| compound | case | theory | remark | distance from W to its nearest neighbor [Å] |
|---|---|---|---|---|
| W atom dissolved interstitially in amorphous Zr₂Al₂O₇ | net charge +3, mean of per-cell minimum-energy sites | r2SCAN | this method missed its lab check; a learned potential made the glass | 1.93 |
| isolated W atom dissolved in a-SiOₓ of composition x = 1.5 | net charge +1, mean of per-cell minimum-energy sites | r2SCAN | this method missed its lab check; the glass is a bond-switching model | 2.09 |